{"formula": "cubic AuIn2", "sg": "Fm-3m", "case": "+0.75% uniaxial strain parallel to [110]", "xc": "HSE06", "lowest zone-center optical phonon frequency (negative if imaginary) [cm⁻¹]": 111.2}
{"formula": "monoclinic GeSi7", "sg": "Cm", "case": "(001) in-plane biaxial strain of -2.4%, no out-of-plane cell relaxation", "xc": "Tersoff (force field)", "lowest zone-center optical phonon frequency (negative if imaginary) [cm⁻¹]": 138.6}
{"formula": "trigonal Al2B4As3Sb3", "sg": "P3m1", "xc": "r²SCAN", "lowest zone-center optical phonon frequency (negative if imaginary) [cm⁻¹]": 53.04}
{"formula": "anatase titanium dioxide", "sg": "I41/amd", "case": "strained +4.5% in shear between [001] and [100]", "xc": "r²SCAN+D3(BJ)-ATM", "remark": "doubtful: the differences between the cells may be largely numerical noise or rounding", "lowest zone-center optical phonon frequency (negative if imaginary) [cm⁻¹]": 140.5}
{"formula": "monoclinic Nb4Ge3Sn", "sg": "Pm", "xc": "HSE06", "lowest zone-center optical phonon frequency (negative if imaginary) [cm⁻¹]": -86.68}
{"formula": "tetragonal BeAg2TiS4", "sg": "I-42m", "case": "-2% uniaxial strain parallel to [100]", "xc": "r²SCAN", "lowest zone-center optical phonon frequency (negative if imaginary) [cm⁻¹]": 47.69}
{"formula": "CsKNa2Te2", "sg": "P4mm", "case": "+1.2% biaxial strain in the (110) plane", "xc": "PBEsol", "lowest zone-center optical phonon frequency (negative if imaginary) [cm⁻¹]": 48.09}
{"formula": "Mo3S4SeTe", "sg": "Cm", "case": "at 6 GPa", "xc": "r²SCAN+D3(BJ)", "lowest zone-center optical phonon frequency (negative if imaginary) [cm⁻¹]": 101.7}
{"formula": "monoclinic scandium tantalate", "sg": "C2/c", "xc": "PBEsol", "lowest zone-center optical phonon frequency (negative if imaginary) [cm⁻¹]": 105.2, "mean high-frequency relative permittivity": 5.367, "zero-frequency electronic refractive index (directional average)": 2.317}
{"formula": "Ga2AlAs3", "sg": "Cmc21", "xc": "PBEsol", "lowest zone-center optical phonon frequency (negative if imaginary) [cm⁻¹]": 57.58}
{"formula": "orthorhombic silicon carbide", "sg": "Cmmm", "case": "(001) in-plane biaxial strain of +0.8%", "xc": "rev-vdW-DF2", "lowest zone-center optical phonon frequency (negative if imaginary) [cm⁻¹]": 248.0}
{"formula": "Ga3Al2AsSb4", "sg": "R3m", "xc": "r²SCAN", "lowest zone-center optical phonon frequency (negative if imaginary) [cm⁻¹]": 35.64}
{"formula": "monoclinic ScIn2BN4", "sg": "C2/m", "xc": "PET-OMat-S (machine-learned potential)", "lowest zone-center optical phonon frequency (negative if imaginary) [cm⁻¹]": -630.7}
{"formula": "monoclinic InAl3Ga2N6", "sg": "Cm", "case": "(001) in-plane biaxial strain of +3%, no out-of-plane cell relaxation", "xc": "r²SCAN", "lowest zone-center optical phonon frequency (negative if imaginary) [cm⁻¹]": 144.0, "mean high-frequency relative permittivity": 5.221, "zero-frequency electronic refractive index (directional average)": 2.285}
{"formula": "orthorhombic TaNb3", "sg": "Cmcm", "xc": "PBEsol", "lowest zone-center optical phonon frequency (negative if imaginary) [cm⁻¹]": 98.55, "electron-phonon coupling constant λ": 1.181, "electronic MFP λe (T = 300 K) [nm]": 2.663}
{"formula": "hexagonal ZrAuAl", "sg": "P63mc", "xc": "PBEsol", "lowest zone-center optical phonon frequency (negative if imaginary) [cm⁻¹]": 90.22, "phonon contribution to the basal-plane electrical resistivity at 300 K [μΩ·cm]": 35.21, "c-axis resistivity due to electron-phonon scattering at 300 K [μΩ·cm]": 66.92, "electron-phonon coupling constant λ": 0.205, "electronic MFP λe (T = 300 K) [nm]": 12.16}
{"formula": "Ru3Pt", "sg": "Pm-3m", "case": "on the lattice of Fe3Pt", "xc": "PBEsol", "lowest zone-center optical phonon frequency (negative if imaginary) [cm⁻¹]": 181.8}
{"formula": "cubic Mo6ZnSi", "sg": "Pm-3", "xc": "PET-MAD-S 1.6 (machine-learned potential)", "lowest zone-center optical phonon frequency (negative if imaginary) [cm⁻¹]": 136.8}
{"formula": "orthorhombic Ru2Cu2Zn3Cd", "sg": "Fmmm", "case": "(001) in-plane biaxial strain of +2%", "xc": "PBEsol", "lowest zone-center optical phonon frequency (negative if imaginary) [cm⁻¹]": 62.03}
{"formula": "M-yttrium niobate", "xc": "r²SCAN", "lowest zone-center optical phonon frequency (negative if imaginary) [cm⁻¹]": 131.3, "lattice thermal conductivity at 300 K, averaged over x, y and z [W/mK]": 4.992, "average κL at 300 K (isotopically pure) [W/mK]": 4.994}
{"formula": "monoclinic lutetium pyrogermanate", "sg": "C2/m", "xc": "PBEsol", "lowest zone-center optical phonon frequency (negative if imaginary) [cm⁻¹]": 28.48, "mean high-frequency relative permittivity": 3.588, "zero-frequency electronic refractive index (directional average)": 1.894}
{"formula": "triclinic In2Si2S3O3", "sg": "P1", "xc": "r²SCAN", "lowest zone-center optical phonon frequency (negative if imaginary) [cm⁻¹]": 62.50}
{"formula": "infinite-layer CaCuO2", "xc": "PET-OMAD-S (machine-learned potential)", "lowest zone-center optical phonon frequency (negative if imaginary) [cm⁻¹]": 131.6}
{"formula": "orthorhombic CaMgPd2O6", "sg": "Amm2", "xc": "r²SCAN+D3(BJ)", "lowest zone-center optical phonon frequency (negative if imaginary) [cm⁻¹]": 123.0, "mean high-frequency relative permittivity": 8.280, "zero-frequency electronic refractive index (directional average)": 2.877}